Calculated properties

crystal  symmetry  case  method  result
ordered AlSe0.5S0.5  P-6m2  -1.2% biaxial strain parallel to (0001)  PBE+D3(BJ)  lowest q = 0 optical phonon frequency ν_opt (minus sign if imaginary) 24.09 1/cm; average electronic part of the relative permittivity 6.518
Na3VO4  I-42m  -  DFT-LDA  lowest q = 0 optical phonon frequency ν_opt (minus sign if imaginary) 131.4 1/cm
1T-NbS2  -  -  r2SCAN+rVV10  lowest q = 0 optical phonon frequency ν_opt (minus sign if imaginary) 221.3 1/cm
In3P2Sb  I-4m2  in the unit cell of In3As2Sb  GGA-PBEsol  lowest q = 0 optical phonon frequency ν_opt (minus sign if imaginary) 47.60 1/cm
CaIn2C2  P2/m  -  WC  lowest q = 0 optical phonon frequency ν_opt (minus sign if imaginary) -157.7 1/cm
Sn3STe2  P-3m1  uniaxially strained by -2% along [0001]  SevenNet-0 (machine-learned potential)  lowest q = 0 optical phonon frequency ν_opt (minus sign if imaginary) -56.69 1/cm
MoSe2  -  2D form, in the unit cell of MoS2  SevenNet-0+D3(BJ) (machine-learned potential)  lowest q = 0 optical phonon frequency ν_opt (minus sign if imaginary) 124.1 1/cm
In2GaAs3  I-4m2  -1.6% biaxial strain parallel to (001)  GGA-PBE  lowest q = 0 optical phonon frequency ν_opt (minus sign if imaginary) 48.30 1/cm